Co₂NiSi₆ (cobalt nickel silicide) [#164], under biaxial strain of -3.6% in the (0001) plane, other dimensions fixed by PBEsol => mean nearest-neighbor separation 2.236 Å, shortest Ni nearest-neighbour distance 2.254 Å, maximum distance from Ni to its first-shell neighbors 2.317 Å
ordered Zr₀.₇₅Hf₀.₂₅O₂ [#115], using the Zr₃TiO₈ cell parameters by PBEsol => mean nearest-neighbor separation 2.063 Å, mean Hf-site bond distance (CN = 4) 2.055 Å
Cd₂Zn₂S₃Se [#160], +3% strain along [0001], no Poisson relaxation by r2SCAN => mean nearest-neighbor separation 2.460 Å, shortest Cd nearest-neighbour distance 2.537 Å, maximum distance from Cd to its first-shell neighbors 2.667 Å
Mg₂SnSiO₆ [#146], under biaxial strain of +2.25% in the (10-10) plane, other dimensions fixed by PBE => mean nearest-neighbor separation 1.914 Å, shortest Mg nearest-neighbour distance 2.038 Å, maximum distance from Mg to its first-shell neighbors 2.366 Å
Ag₆STeI₂ [#5], -2.25% strain along [001], no Poisson relaxation by PBE => mean nearest-neighbor separation 2.674 Å, shortest Ag nearest-neighbour distance 2.522 Å, maximum distance from Ag to its first-shell neighbors 3.037 Å
TiNbSi2 [Immm], -3.6% uniaxial strain along [010], other dimensions held by PBEsol => mean nearest-neighbor separation 2.568 Å, shortest Nb nearest-neighbour distance 2.599 Å, maximum distance from Nb to its first-shell neighbors 2.841 Å
intermetallic AgInBi [#44], +2% strain along [010], no Poisson relaxation by r2SCAN => mean nearest-neighbor separation 3.141 Å, shortest Bi nearest-neighbour distance 3.202 Å, maximum distance from Bi to its first-shell neighbors 3.593 Å
Hf₂VSe₆ (hafnium vanadium selenide), 2D form, isotropic in-plane strain of -0.5% by PBE => mean nearest-neighbor separation 2.601 Å, thickness between the outermost atoms 3.241 Å, shortest V nearest-neighbour distance 2.556 Å, maximum distance from V to its first-shell neighbors 2.564 Å
TaSi₂C₃ [#44], under biaxial strain of +3% in the (001) plane, other dimensions fixed by rev-vdW-DF2 => mean nearest-neighbor separation 1.856 Å, shortest C nearest-neighbour distance 1.682 Å, maximum distance from C to its first-shell neighbors 1.844 Å
LaYAl₂O₆ (lanthanum yttrium aluminum oxide) [#155], under biaxial strain of +2% in the (0001) plane, other dimensions fixed by PBE => mean nearest-neighbor separation 2.031 Å, shortest La nearest-neighbour distance 2.429 Å, maximum distance from La to its first-shell neighbors 2.429 Å
Zn₃TeO₆ [#146], under biaxial strain of -3.6% in the (0001) plane, other dimensions fixed by PBEsol => mean nearest-neighbor separation 1.931 Å, shortest Te nearest-neighbour distance 1.908 Å, maximum distance from Te to its first-shell neighbors 1.939 Å
SnPbBi4Te8, sheet by r2SCAN => mean nearest-neighbor separation 3.059 Å, thickness between the outermost atoms 11.74 Å, a 4.415 Å, length of lattice vector b 7.648 Å, mean Pb-site bond distance (CN = 3) 3.044 Å
InGaNAs [#160], under +2.25% shear between [0001] and [1-100] by PBEsol => mean nearest-neighbor separation 2.237 Å, shortest Ga nearest-neighbour distance 2.131 Å, maximum distance from Ga to its first-shell neighbors 2.134 Å
intermetallic Ni₃Al₂ [#123], under biaxial strain of +2.25% in the (001) plane, other dimensions fixed by PBEsol => mean nearest-neighbor separation 2.486 Å, shortest Al nearest-neighbour distance 2.458 Å, maximum distance from Al to its first-shell neighbors 2.943 Å
HfZr₂N₃ (hafnium zirconium nitride) [#10], under biaxial strain of +1.5% in the (001) plane, other dimensions fixed by PBE => mean nearest-neighbor separation 2.295 Å, shortest N nearest-neighbour distance 2.273 Å, maximum distance from N to its first-shell neighbors 2.355 Å
ordered Zr₀.₅Hf₀.₅O₂ [#115], under biaxial strain of +2% in the (001) plane, other dimensions fixed by PBE => mean nearest-neighbor separation 2.093 Å, shortest Zr nearest-neighbour distance 2.096 Å, maximum distance from Zr to its first-shell neighbors 2.096 Å
Ti2CN [Cmmm], +1.5% shear strain between [100] and [010] by r2SCAN => mean nearest-neighbor separation 2.121 Å, shortest Ti nearest-neighbour distance 2.104 Å, maximum distance from Ti to its first-shell neighbors 2.190 Å
Pd₂GaSb (palladium gallium antimonide) [#31], using the Ni₂GaSb cell parameters by PBEsol => mean nearest-neighbor separation 2.473 Å, mean Pd-site bond distance (CN = 10) 2.647 Å
TaReS2Se2, sheet by PBEsol => mean nearest-neighbor separation 2.432 Å, thickness between the outermost atoms 3.453 Å, a 3.234 Å, length of lattice vector b 5.583 Å, mean Re-site bond distance (CN = 6) 2.451 Å
NaNbO₃ (sodium niobium oxide) [#160] by PBE (remark: doubtful) => mean nearest-neighbor separation 2.025 Å
KMgP (potassium magnesium phosphide) [#129], under biaxial strain of -4.5% in the (110) plane, other dimensions fixed by PBEsol => mean nearest-neighbor separation 2.773 Å, shortest Mg nearest-neighbour distance 2.575 Å, maximum distance from Mg to its first-shell neighbors 2.575 Å
ordered Nb₀.₅Ta₀.₅Mo [#225], under biaxial strain of -3% in the (001) plane, other dimensions fixed by PBEsol => mean nearest-neighbor separation 2.710 Å, shortest Ta nearest-neighbour distance 2.710 Å, maximum distance from Ta to its first-shell neighbors 2.710 Å
Sr₃Zr₂NbO₉ (strontium zirconium niobium oxide) [#164], +2.25% strain along [11-20], no Poisson relaxation by PBE (remark: doubtful: the cell may not be fully relaxed) => mean nearest-neighbor separation 2.222 Å, shortest Sr nearest-neighbour distance 2.890 Å, maximum distance from Sr to its first-shell neighbors 2.993 Å
BeSiCSe, 2D form by PBE => mean nearest-neighbor separation 1.949 Å, thickness between the outermost atoms 3.273 Å, a 3.335 Å, mean Se-site bond distance (CN = 3) 2.392 Å
Ba2LaTaO6 [C2/m], +2% biaxial strain in the (001) plane, other dimensions held by PBEsol => mean nearest-neighbor separation 2.197 Å, shortest Ta nearest-neighbour distance 2.017 Å, maximum distance from Ta to its first-shell neighbors 2.020 Å
La₂Ti₂O₇ pyrochlore, +1.5% strain along [110], no Poisson relaxation by r2SCAN => mean nearest-neighbor separation 2.071 Å, shortest Ti nearest-neighbour distance 1.992 Å, maximum distance from Ti to its first-shell neighbors 2.019 Å
HgBr (mercury bromide) [#139], under +2.25% shear between [110] and [001] by r2SCAN+D3(BJ) => mean nearest-neighbor separation 2.589 Å, shortest Br nearest-neighbour distance 2.589 Å, maximum distance from Br to its first-shell neighbors 2.589 Å
Pb₂ZrTiO₆ (lead zirconium titanium oxide) [#99], under biaxial strain of -3% in the (001) plane, other dimensions fixed by PBE => mean nearest-neighbor separation 2.022 Å, shortest O nearest-neighbour distance 1.757 Å, maximum distance from O to its first-shell neighbors 2.057 Å
VTaAs₂Br₂, 2D form, isotropic in-plane strain of -1% by PBEsol => mean nearest-neighbor separation 2.517 Å, thickness between the outermost atoms 3.409 Å, shortest V nearest-neighbour distance 2.482 Å, maximum distance from V to its first-shell neighbors 2.567 Å
TaHf2C3 [Immm], on the lattice of TaTi2C3 by PBE => mean nearest-neighbor separation 2.181 Å, mean Hf-site bond distance (CN = 6) 2.204 Å
GeSiO4 [P21], +1.5% biaxial strain in the (001) plane, other dimensions held by PBEsol (remark: doubtful) => mean nearest-neighbor separation 1.678 Å, shortest Ge nearest-neighbour distance 1.759 Å, maximum distance from Ge to its first-shell neighbors 1.772 Å
Ge₇Si₅ [#8], under +4.5% shear between [001] and [010] by PBEsol => mean nearest-neighbor separation 2.387 Å, shortest Ge nearest-neighbour distance 2.386 Å, maximum distance from Ge to its first-shell neighbors 2.466 Å